BeSiN2 [Pca21] by r2SCAN+rVV10 -> bulk modulus 239 GPa
MgTi2N3 [Fddd] by r2SCAN meta-GGA -> bulk modulus 247 GPa
NaGeB6 [Imma] by r2SCAN meta-GGA -> bulk modulus 147 GPa
Cs<sub>3</sub>Mg<sub>3</sub>TaW<sub>3</sub>O<sub>16</sub> [No. 161] by r2SCAN+U -> bulk modulus 21 GPa
K6Hf2TiTe6Cl3 [P-31m] by r2SCAN+rVV10 -> bulk modulus 32 GPa
LiSc<sub>3</sub>As<sub>2</sub>TeS [No. 11] by r2SCAN meta-GGA -> bulk modulus 56 GPa
Zn<sub>2</sub>Sn<sub>2</sub>Sb<sub>3</sub>As [No. 5] by r2SCAN+rVV10 -> bulk modulus 53 GPa
Co<sub>3</sub>RhSi<sub>8</sub> [No. 221] by r2SCAN meta-GGA -> bulk modulus 196 GPa
FeCo2Si6 [P-3m1] by r2SCAN meta-GGA -> bulk modulus 179 GPa
CuAgP<sub>4</sub> [No. 14] by DFT (PBEsol) -> bulk modulus 90 GPa
Ca<sub>3</sub>Co<sub>4</sub>Ge<sub>4</sub> [No. 217] by r2SCAN meta-GGA -> bulk modulus 83 GPa
NaCaMgSbSe [No. 156] by r2SCAN meta-GGA -> bulk modulus 40 GPa
ScRhSe [No. 216] by r2SCAN meta-GGA -> bulk modulus 124 GPa
ScHf<sub>3</sub>C<sub>4</sub> [No. 221] by DFT (PBEsol) -> bulk modulus 228 GPa
LiP<sub>3</sub> [No. 1] by r2SCAN meta-GGA -> bulk modulus 17 GPa
PtSnSe [No. 29] by r2SCAN meta-GGA -> bulk modulus 117 GPa